Calculations on Sc4IrZn3 in P4/mmm with BEEF-vdW yield a formation energy of -0.6 eV/atom.
With PET-OMAD-S (machine-learned potential), we obtain for In3GaP4 in P-43m a volume of 24 Å³/atom.
With HSE06+D3(BJ), we obtain for ZrTa3Si3GeTe4 in Cm a density of states within about 0.4 eV of the Fermi level of 0.316 states/eV per atom and an energy of mixing from ZrTa3Si4Te4 and ZrTa3Ge4Te4 in the I4mm structure of 1.304 meV/atom.
With GGA-PBEsol, we obtain for Sc4Te3SeS3 in C2 a lowest optical phonon at the zone centre (negative if imaginary) of -32.65 cm⁻¹.
With BEEF-vdW, we obtain for Ca3Cd2Al in P4/mmm (on the lattice of Ca3Mg2Al) a density of states within about 0.2 eV of the Fermi level of 0.626 states/eV per atom.
With HSE, we obtain for ScV3O6 in R3 (remark: doubtful) a calculated band gap of 1.7 eV.
Calculations on BeS in P63/mmc with r²SCAN+D3(BJ) yield an energy relative to the wurtzite structure of 541.0 meV/atom.
With LDA, we obtain for YRu2P2 in I4/mmm a density of states within about 0.2 eV of the Fermi level of 0.382 states/eV per atom.
With r²SCAN+D3(BJ), we obtain for 2H-TaSe2 in P63/mmc (+0.8% uniaxial strain along [1-100]) (remark: without LO-TO splitting) a highest zone-center phonon of 265 cm-1.
Calculations on Ba2H2BrI in P4mm with HSE yield a calculated smallest direct gap of 4.000 eV.
With GGA-PBEsol, we obtain for InAl2PAs2 in I-4m2 (remark: without LO-TO splitting) a highest zone-center phonon of 396 cm-1.
Calculations on TaNiAl in P-6m2 with HSE (remark: doubtful: it includes the strain energy of another functional's geometry) yield a formation energy of -0.3 eV/atom.
Calculations on Pb2SnSTe2 in P3m1 (-0.8% biaxial strain in the (0001) plane) with r²SCAN (remark: without LO-TO splitting) yield a highest zone-center phonon of 181 cm-1.
Calculations on GaAl3Sb3As in R3m with GGA-PBEsol (remark: doubtful: the gap is so narrow that the bands may be inverted) yield a hole mass (harmonic mean over directions) of 0.108 m_e.
With r²SCAN, we obtain for BSi2Sb in I-42d (on the lattice of BSi2As) a density of states within about 0.2 eV of the Fermi level of 0.057 states/eV per atom.
Calculations on Sr5CaAg4Zn2 in C2/m (at 8 GPa) with SevenNet-0 (machine-learned potential) yield a volume of 25 Å³/atom.